stibnite Sb2S3 (Pnma), Cd on Sb's site, on the 4c site with 6 S neighbours at a mean 2.84 Å | r²SCAN+rVV10 | Bader charge of the Cd atom in charge state +1 0.98 e | Bader charge of the Cd atom in charge state -1 0.96 e